First-principles data

RuRh$_2$(11$\bar{2}$0) slab [No. 164], 6.7 Å film by r2SCAN → electronic density of states near the Fermi level (within about 0.2 eV) 1.445 states/eV per atom
diplatinum silicide [No. 139], In substituting for Pt (In$_{\mathrm{Pt}}$), 1 in 16 by HSE06 → substitution energy E$_{sub}$ 2.86 eV
Cs$_2$Ge$_3$Te$_5$(010) slab [No. 12], 6.5 Å film by r2SCAN → surface energy σ 0.21 J/m2
Fe2Al3 [I4/mmm], (001) surface, 14.2 Å film by MEAM (force field) → surface energy σ 1.31 J/m2
Lu$_2$ZnO$_4$ [No. 12], Er substituting for Lu (Er$_{\mathrm{Lu}}$) (site 2 of 2), 1 in 8 by PBEsol → substitution energy E$_{sub}$ 0.44 eV
RuAl$_2$ [No. 139], Hf substituting for Ru (Hf$_{\mathrm{Ru}}$), 1 in 9 by TPSS (remark: doubtful: it includes the strain energy of another functional's geometry) → substitution energy E$_{sub}$ 3.28 eV
VSiO$_3$, (001) slab, about 10 Å thick (on the ordered crystal's own axes), with S for the outermost O by HISS → net magnetic moment μ 0.60 Bohr magnetons per atom
Ga$_2$AlAs$_2$Sb [No. 156], Si substituting for As (Si$_{\mathrm{As}}$) (site 1 of 4), 1 in 12 by PBEsol → substitution energy E$_{sub}$ 1.14 eV
Zr2ScIr6Co3 [C2/m] by BEEF-vdW (remark: doubtful: the cell and its end members may not have kept one structure) → energy of mixing ΔE$_{mix}$ (reference states: ZrIr$_2$Co and ScIr$_2$Co, both in space group P4/mmm) 4.451 meV/atom
PbSrHfS4 [Cmmm] by r²SCAN+SOC (remark: doubtful: it includes the strain energy of another functional's geometry) → enthalpy of formation -1.53 eV per atom
Pt$_4$Si(100) slab [No. 129], 7.9 Å film by SevenNet-0 (machine-learned potential) → surface energy σ 1.52 J/m2
Ba$_2$GaTe$_4$ [No. 11] by r2SCAN (remark: doubtful) → electronic density of states near the Fermi level (within about 0.4 eV) 0.035 states/eV per atom